| formula | symmetry | case | theory | mean absorption cross section per unit volume of a small sphere in water at wavelengths from 400 to 700 nm [μm² per μm³] | mean absorption cross section per unit volume of a small sphere in water at wavelengths from 700 to 1350 nm [μm² per μm³] | average interband ε2 from 800 to 2500 nm |
|---|---|---|---|---|---|---|
| Ni7 Ti6 | I4/mmm | wavelength: 633, thickness: 10 | r2SCAN | 10.0 | 7.9 | 41.2 |
| C1 Co1 Er1 | P4_2/mmc | wavelength: 633, thickness: 10 | PBEsol | 17.7 | 6.9 | 19.0 |
| Ni2 Sn1 Tm6 | Immm | wavelength: 430, thickness: 10 | r2SCAN | 17.4 | 5.7 | 38.9 |
| Nb2Cr2C3 | Cmcm | wavelength: 633, thickness: 10 | r2SCAN | 13.6 | 4.4 | 44.7 |